1. L21 Rh2MnSi: SevenNet-0 (machine-learned potential) energy of formation -0.58 eV/atom
2. tetragonal AgTiZr2 (P42/mmc): GGA-PBEsol energy of formation -0.01 eV/atom
3. monoclinic Be3MgH4F4 (C2): mTASK hole mass (harmonic mean over directions) 4.277 m_e
4. trigonal Ga2Pd2CaSr (P-3m1), at the lattice parameters of SrCaAu2Ga2: LDA calculated band gap 0.00 eV
5. SrCu2 (I41/amd): r²SCAN resistivity from phonons at 300 K (in the basal plane) 17.48 μΩ cm, resistivity from phonons at 300 K (along c) 8.674 μΩ cm, electron-phonon coupling constant λ 0.215, electrons' mean free path at 300 K 14.84 nm
6. Al2PSb (P3m1), +3% biaxial strain in the (0001) plane, other dimensions held: GGA-PBEsol (remark: without LO-TO splitting) top optical phonon 391 cm-1
7. cubic ordered NbW0.5Mo0.5 (Fm-3m): PET-MAD-S 1.6 (machine-learned potential) shear modulus (Hill average) 57.72 GPa, Young's modulus (Hill average) 153.7 GPa, elastic constant C11 240.2 GPa, elastic constant C12 108.2 GPa, elastic constant C44 52.78 GPa, Poisson's ratio (Hill average) 0.332
8. tetragonal ZnMgLi2Sb2 (P-4m2): SOGGA energy of formation -0.39 eV/atom
9. monoclinic PbSiS2Se2 (C2): r²SCAN mean distance from the Pb site to its 4 nearest neighbours 2.611 Å
10. hexagonal Zr2YB6 (P6/mmm): HSE (remark: doubtful: it includes the strain energy of another functional's geometry) energy of formation -0.94 eV/atom
11. trigonal PbSnHfBa3O9 (P3m1): GGA-PBEsol bulk modulus 146 GPa
12. rhombohedral Zn2BeMgTe4 (R3m), biaxial ε_∥ = -2.4%, (10-10) plane: GGA-PBEsol (remark: without LO-TO splitting) top optical phonon 484 cm-1
13. A15 AlMo3 (Pm-3n): r²SCAN highest zone-centre vibration of the computed cell 353.1 cm⁻¹, Poisson's ratio (Hill average) 0.271, longitudinal speed of sound in a polycrystal 6.897 km/s, transverse speed of sound in a polycrystal 3.868 km/s, elastic Debye temperature 517.9 K
14. monoclinic Ga2Au2TeSe3 (C2): r²SCAN density 7.243 g/cm³, mean distance to the nearest neighbour 2.481 Å, lattice constant a 12.54 Å, lattice constant b 6.080 Å, lattice constant c 6.048 Å, β of the conventional cell 116.8 °
15. orthorhombic ordered Sn0.5Si0.5O2 (C2221): r²SCAN bulk modulus 13 GPa
16. orthorhombic NbTa2AsP2 (Amm2), -1% uniaxial deformation along [001]: HSE (remark: without LO-TO splitting) top optical phonon 386 cm-1
17. monoclinic Au2RbK3P2 (Pm): LDA energy of formation -0.51 eV/atom
18. hexagonal HgSnSe2 (P63mc): r²SCAN+rVV10 (remark: without LO-TO splitting) top optical phonon 197 cm-1
19. tetragonal BiSc2O2 (I4/mmm): r²SCAN bulk modulus 86 GPa
20. tetragonal AlBN2 (P-4m2), biaxial ε_∥ = +1%, (001) plane: r²SCAN lowest optical phonon at the zone centre (negative if imaginary) 254.7 cm⁻¹, mean lattice thermal conductivity at 300 K 101.5 W/(m K), lattice thermal conductivity across the c axis at 300 K 116.4 W/(m K), lattice thermal conductivity along the c axis at 300 K 71.62 W/(m K), mean lattice thermal conductivity at 300 K with a single isotope of each element 104.4 W/(m K)
21. orthorhombic CdCu2SiS2Te2 (Fmm2): LAK (remark: doubtful: it includes the strain energy of another functional's geometry) energy of formation -0.43 eV/atom
22. Cu2GeTe3 (Imm2), -2% biaxial strain in the (010) plane: PET-MAD-S 1.6 (machine-learned potential) (remark: without LO-TO splitting) top optical phonon 218 cm-1
23. monoclinic KI2 (C2/m): GGA-PBEsol mean distance from the K site to its 9 nearest neighbours 3.839 Å
24. orthorhombic Pt2La2O3N (Fmmm): r²SCAN lowest optical phonon at the zone centre (negative if imaginary) -416.6 cm⁻¹
25. rhombohedral YAsO3 (R3m): HSE calculated band gap 5.55 eV
26. orthorhombic Cu3Mo (Pmmn): SevenNet-0 (machine-learned potential) lowest optical phonon at the zone centre (negative if imaginary) 72.83 cm⁻¹
27. Fr3CsBr4I4 (Amm2): r²SCAN lowest optical phonon at the zone centre (negative if imaginary) 11.87 cm⁻¹
28. tetragonal NaBVO4 (I-4): HISS volume 12.1 Å³/atom
29. monoclinic In3AgSr2 (Cm): r²SCAN electron-phonon coupling constant λ 0.419, electrons' mean free path at 300 K 6.675 nm
30. trigonal AlInSc2N4 (P3m1), at 12 GPa: r²SCAN lattice constant a 3.580 Å, lattice constant c 8.792 Å, density 4.896 g/cm³, mean distance to the nearest neighbour 2.043 Å, shortest distance from In to its first shell of neighbours 2.067 Å, longest distance from In to its first shell of neighbours 2.393 Å
31. tetragonal Cu2CaSiS4 (I-42m): r²SCAN energy of formation -1.02 eV/atom
32. monoclinic Cd3Ca2SrSe6 (C2): GGA-PBEsol mean electronic relative permittivity 8.128, long-wavelength refractive index (mean over directions) 2.851